{"compound": "Heusler MnNi2Sn(110) surface", "space_group": "Fm-3m", "system": "8.4 Å thin film", "method": "GGA-PBE", "vacuum work function [eV]": 4.4}
{"compound": "CoNiSi4(101) surface", "space_group": "P4/mmm", "system": "9.3 Å thin film", "method": "PW91", "vacuum work function [eV]": 5.0}
{"compound": "PdSe(11-20) surface", "space_group": "P63/mmc", "system": "3.9 Å thin film", "method": "GGA-PBEsol", "vacuum work function [eV]": 4.8}
{"compound": "FeRh", "system": "(110)-oriented slab, approximately 8 Å thick, with Ti on the outermost Fe sites", "method": "r²SCAN", "vacuum work function [eV]": 4.6}
{"compound": "BaAl4", "space_group": "I4/mmm", "system": "(100) surface, 9.0 Å film", "method": "PBEsol+D3(BJ)", "vacuum work function [eV]": 3.6}
{"compound": "Ni2Cu3", "system": "(001)-oriented slab, around 12 Å thick, {110} surface in the parent cubic setting", "method": "vdW-DF-C09", "vacuum work function [eV]": 4.8}
{"compound": "IrRh5", "system": "(100) film, about 13 Å thick ({111} on the underlying cubic axes)", "method": "GGA-PBEsol", "vacuum work function [eV]": 5.4}
{"compound": "ordered NiGe0.5Si0.5(100) surface", "space_group": "P21", "system": "13.6 Å thin film", "method": "LDA", "vacuum work function [eV]": 4.8}